Calculated properties

Calculations on a Zn atom (bonded to 3 O; to 4 O without the defect; 2.43 Å from the defect) at interstitial H (charge -1; as a hydroxyl; nearest metals Zn at 2.1 Å, Zn at 2.3 Å, Zn at 2.4 Å, In at 2.5 Å and In at 2.7 Å) in amorphous multicomponent oxide with In, Ga and Zn cations in a mole ratio of 2:1:3 with r2SCAN meta-GGA (remark: such values missed their lab check; a learned potential made the glass; the structure isn't a minimum in HSE06; metals trap two of the electrons, and in HSE06 such forms are almost never as stable as charge +1; includes a lasting rearrangement of the glass) yield a ⁶⁷Zn quadrupole coupling constant (C_Q) of -14.2 MHz and an asymmetry η$_Q$ of the quadrupole coupling tensor of 0.51. With transition-state theory on HSE06-D3(BJ)//r2SCAN+rVV10 with a ωB97M-V cluster correction, we obtain for the etch step Br2(g) → Br (held as an anion, near the surface but with no covalent bond to it) + Br (on the site's own Si and its neighbour Si), with the surface's Si-Si (the named bond) parted (the first reaction of Br2 near the Si-Si chain bond of (*Si)(*SiH)SiBr2; once the site has reacted with 1 HBr) on Si(110), with one H on each top Si atom (1.25 nm² cell) (remark: r2SCAN+rVV10 missed its lab check on barriers; another bond may react more easily) a log10 of the rate of passage through the TS in s⁻¹ per free site from the gas-phase reactant at 1 Torr and 25 °C of -9.3, a log10 of the rate of passage through the TS in s⁻¹ per free site from the gas-phase reactant at 1 Torr and 250 °C of -4.4, a log10 of the rate of passage through the TS in s⁻¹ per free site from the gas-phase reactant at 1 Torr and 600 °C of -1.6, a log10(k/s⁻¹) for barrier crossing from the adsorbed state at 25 °C of -3.6, a log10(k/s⁻¹) for barrier crossing from the adsorbed state at 250 °C of 3.3 and a log10(k/s⁻¹) for barrier crossing from the adsorbed state at 600 °C of 6.9. Calculations on a surface O atom (bonded to 2 Hf, and to Mo of the adsorbate; 0.1 Å below the adsorbate-free surface's top heavy atom) beside intact adsorbed MoF6 on hydroxyl-covered monoclinic HfO$_2$(001) with a bridging OH density of 7.6 × 10¹⁴ cm⁻² (surface coverage 0.95 nm⁻²) with r2SCAN on r2SCAN+rVV10 geometries (remark: at best metastable, as a reacted form is lower) yield a Bader atomic charge q(O) in the electronic ground state of -1.10 e and a Bader charge of O with the core hole (hole charge included) of -0.73 e. With rev-vdW-DF2, we obtain for AlH3(N(CH3)3) adsorbed on Al-terminated γ-TiAl(110) precovered with 3.7 N(CH3)2 per nm² (A = 1.37 nm²) (remark: the layer rearranges into a higher form than its reference, and a lower one may exist; an adsorbed state may be short-lived) a net Bader charge of the adsorbate of -1.29 e, a ΔΦ (after minus before adsorption) of -0.56 eV and an ω$_{max}$ of the adsorbate (harmonic) of 3070 cm⁻¹. With r2SCAN+rVV10, we obtain for a single Au adatom on Mg(0001) an adatom–Mg bond length (shortest) at the lowest-barrier diffusion transition state of 2.53 Å, a vertical distance above the clean surface's outermost atom at the saddle of the minimum-barrier hop of 1.55 Å and an absolute Hirshfeld spin moment of the adatom at the saddle point of the easiest hop of 0.00 Bohr magnetons. Calculations on a C atom (bonded to H and 2 C) of intact adsorbed Ir(acac)3 on pristine Ir(111) (surface coverage 0.63 nm⁻²) with r2SCAN on r2SCAN+rVV10 geometries (remark: a charge-transfer final state, so the main line may lie higher) yield a Bader charge of C with the core hole (hole charge included) of -1.26 e and an increase in the adsorbate's Bader electron population with the core hole (an overestimate of the charge transfer) of 0.79. Calculations on the vapor-phase conversion of RhH(CO)$_4$ and Ga(CH$_3$)$_3$ into Rh(CH$_3$)(CO)$_4$ and GaH(CH$_3$)$_2$ by exchange of ligands with CCSD(T)//ωB97X-D3(BJ) (remark: not checked against measurements) yield a molar reaction enthalpy Δ$_r$H at T = 298 K of 62.3 kJ/mol. Calculations on a C atom (in C6H18N3Sn; bonded to 3 H and N; one of 6 alike) of reacted Sn(NMe2)4 (split into C6H18N3Sn (on Cu) and C2H6N (on Cu)) on bare Cu(111) (coverage 0.67 per nm²) with RPBE ΔSCF on r2SCAN+rVV10 geometries (remark: its lab check passed, but had no case like this; other products may be lower) yield a C 1s core-level binding energy relative to E$_F$ (calibrated against one experimental peak) of 284.97 eV.